crystal & space group & case & method & result \\
\hline
NiPd$_3$Se$_4$ & P4$_2$/m, No. 84 & - & r²SCAN & unit-cell parameter a 6.718 angstrom; length of lattice vector c 6.878 angstrom \\
chalcopyrite-type zinc germanium diphosphide & - & Se$_{Zn}$ defect, 1 in every 8 substituted & r²SCAN & unit-cell parameter a 5.477 angstrom; length of lattice vector c 10.79 angstrom; average bond length at the dopant site (4 nearest neighbors) 2.728 angstrom; relative change in mean atomic volume 1.617 % \\
Mo$_3$Ta & P4/mmm, No. 123 & - & r²SCAN & unit-cell parameter a 3.181 angstrom; length of lattice vector c 12.77 angstrom \\
Ag$_5$In$_3$ & Cmmm, No. 65 & Pt$_{Ag}$ defect (site 1 of 3), 1 in every 20 substituted & r²SCAN & unit-cell parameter a 8.349 angstrom; unit-cell edge length b 8.604 angstrom; length of lattice vector c 4.263 angstrom; average bond length at the dopant site (12 nearest neighbors) 2.944 angstrom; relative change in mean atomic volume -0.603 % \\
ε-iron monosilicide & - & Al$_{Si}$ defect, 1 in every 16 substituted & GGA-PBEsol & unit-cell parameter a 4.431 angstrom; average bond length at the dopant site (13 nearest neighbors) 2.561 angstrom; relative change in mean atomic volume 0.598 % \\
InSbTe$_2$ & P4/mmm, No. 123 & - & r²SCAN & unit-cell parameter a 4.453 angstrom; length of lattice vector c 6.239 angstrom \\
cesium fluoborate (CsBF$_4$) & Pnma, No. 62 & Ra$_{Cs}$ defect, 1 in every 4 substituted & r²SCAN & unit-cell parameter a 10.12 angstrom; unit-cell edge length b 5.490 angstrom; length of lattice vector c 7.548 angstrom; average bond length at the dopant site (17 nearest neighbors) 3.517 angstrom; relative change in mean atomic volume -1.879 % \\
AsLaPd & P6$_3$/mmc, No. 194 & Ge$_{As}$ defect, 1 in every 8 substituted & r²SCAN & unit-cell parameter a 4.397 angstrom; length of lattice vector c 8.066 angstrom; average bond length at the dopant site (3 nearest neighbors) 2.526 angstrom; relative change in mean atomic volume 0.341 % \\
Ga$_3$In$_3$P$_4$Sb$_2$ & Pmm2, No. 25 & Ge$_{P}$ defect (site 4 of 4), 1 in every 8 substituted & r²SCAN & unit-cell parameter a 4.146 angstrom; unit-cell edge length b 4.126 angstrom; length of lattice vector c 18.17 angstrom; average bond length at the dopant site (4 nearest neighbors) 2.511 angstrom; relative change in mean atomic volume 0.858 % \\
L21 InPd$_2$Tm & - & Cd$_{In}$ defect, dopant: Cd, 12.5% & GGA-PBEsol & unit-cell parameter a 6.666 angstrom; average bond length at the dopant site (8 nearest neighbors) 2.908 angstrom; relative change in mean atomic volume -0.131 % \\
t-hafnium(IV) oxide & - & vanadium-on-Hf substitution, dopant: V, 12.5% & HSE06 & unit-cell parameter a 3.570 angstrom; length of lattice vector c 5.101 angstrom; average bond length at the dopant site (4 nearest neighbors) 1.842 angstrom; relative change in mean atomic volume -1.973 % \\
Hg$_2$S$_3$Zn & C2, No. 5 & - & r²SCAN & unit-cell parameter a 6.441 angstrom; unit-cell edge length b 4.513 angstrom; length of lattice vector c 9.489 angstrom \\
CaMgGa3 & I-4m2 & - & r²SCAN & unit-cell parameter a 4.257 angstrom; length of lattice vector c 11.38 angstrom; density ρ 4.407 g/cm³; average nearest-neighbour interatomic distance 2.703 angstrom; closest atom–atom distance 2.459 angstrom \\
Hf2WGa2 & P4/mbm & - & r²SCAN & unit-cell parameter a 6.892 angstrom; length of lattice vector c 3.658 angstrom \\
K2TiBr4I2 & C2/m & Sc substituting for Ti, 1 in 4 & r²SCAN & unit-cell parameter a 13.35 angstrom; unit-cell edge length b 7.515 angstrom; length of lattice vector c 7.707 angstrom; average bond length at the dopant site (6 nearest neighbors) 2.728 angstrom; relative change in mean atomic volume 0.126 % \\
As$_2$Cs$_2$In$_2$O & C2/m, No. 12 & - & r²SCAN & unit-cell parameter a 13.23 angstrom; unit-cell edge length b 4.365 angstrom; length of lattice vector c 8.539 angstrom; density ρ 5.190 g/cm³; average nearest-neighbour interatomic distance 2.597 angstrom; conventional unit cell angle β 120.9 ° \\
Ta$_3$Ti & P4/mmm, No. 123 & - & r²SCAN & unit-cell parameter a 4.654 angstrom; length of lattice vector c 3.277 angstrom \\
Ga3Bi & P4mm & - & r²SCAN & unit-cell parameter a 4.002 angstrom; length of lattice vector c 5.641 angstrom \\
NaAsS2 & Cc & Cl substituting for S (4-fold site), 1 in 16 & r²SCAN & unit-cell parameter a 12.56 angstrom; unit-cell edge length b 5.838 angstrom; length of lattice vector c 5.655 angstrom; relative change in mean atomic volume 1.183 % \\
AlRu$_4$Ti$_3$ & Fmmm, No. 69 & - & r²SCAN & unit-cell parameter a 6.083 angstrom; unit-cell edge length b 6.089 angstrom; length of lattice vector c 12.19 angstrom; density ρ 8.455 g/cm³; average nearest-neighbour interatomic distance 2.614 angstrom; average distance d$_{avg}$ from Ru to the 8 nearest atoms 2.637 angstrom \\
La$_2$MnPt$_9$ & P4/mmm, No. 123 & - & GGA-PBEsol & unit-cell parameter a 4.094 angstrom; length of lattice vector c 12.13 angstrom \\
La$_3$NTe$_3$ & C2/m, No. 12 & - & r²SCAN & unit-cell parameter a 8.845 angstrom; unit-cell edge length b 13.15 angstrom; length of lattice vector c 7.917 angstrom \\
AsGa$_2$P & Cm, No. 8 & - & r²SCAN & unit-cell parameter a 14.58 angstrom; unit-cell edge length b 3.918 angstrom; length of lattice vector c 6.781 angstrom; conventional unit cell angle β 117.7 ° \\
Ca$_2$LiNSe & P4/mmm, No. 123 & O$_{N}$ defect, 1 in every 8 substituted & r²SCAN & unit-cell parameter a 4.784 angstrom; length of lattice vector c 4.001 angstrom; average bond length at the dopant site (2 nearest neighbors) 2.018 angstrom; relative change in mean atomic volume -0.652 % \\
AlAs$_8$BGa$_6$ & Pm, No. 6 & - & r²SCAN & unit-cell parameter a 6.822 angstrom; unit-cell edge length b 3.936 angstrom; length of lattice vector c 13.05 angstrom \\
BeHgS$_4$Zn$_2$ & R3m, No. 160 & - & HSE06 & unit-cell parameter a 3.801 angstrom; length of lattice vector c 38.06 angstrom; density ρ 4.902 g/cm³; average nearest-neighbour interatomic distance 2.275 angstrom; closest atom–atom distance 2.072 angstrom \\
Be$_2$HgS$_4$Zn & Cm, No. 8 & - & HSE06 & unit-cell parameter a 12.52 angstrom; unit-cell edge length b 3.693 angstrom; length of lattice vector c 6.435 angstrom; density ρ 4.668 g/cm³; average nearest-neighbour interatomic distance 2.182 angstrom; conventional unit cell angle β 99.71 ° \\
Al$_4$Cu$_2$Ir & Cmmm, No. 65 & - & r²SCAN & unit-cell parameter a 6.083 angstrom; unit-cell edge length b 8.090 angstrom; length of lattice vector c 4.075 angstrom \\
O$_7$Si$_2$V$_2$ & C2/m, No. 12 & - & r²SCAN & unit-cell parameter a 6.277 angstrom; unit-cell edge length b 8.331 angstrom; length of lattice vector c 4.610 angstrom \\
Hf$_3$N$_7$Nb$_2$Zr$_2$ & R3m, No. 160 & Sn$_{Hf}$ defect (site 2 of 3), dopant: Sn, 16.7% & GGA-PBEsol & unit-cell parameter a 3.183 angstrom; length of lattice vector c 56.51 angstrom; average bond length at the dopant site (6 nearest neighbors) 2.967 angstrom; relative change in mean atomic volume 4.882 % \\
CrGaPd$_{14}$ & P4/mmm, No. 123 & - & r²SCAN & unit-cell parameter a 5.512 angstrom; length of lattice vector c 7.794 angstrom \\
Al$_5$W & P6$_3$22, No. 182 & Nb$_{W}$ defect, 1 in every 6 substituted & r²SCAN & unit-cell parameter a 4.882 angstrom; length of lattice vector c 8.864 angstrom; average bond length at the dopant site (12 nearest neighbors) 2.799 angstrom; relative change in mean atomic volume 0.900 % \\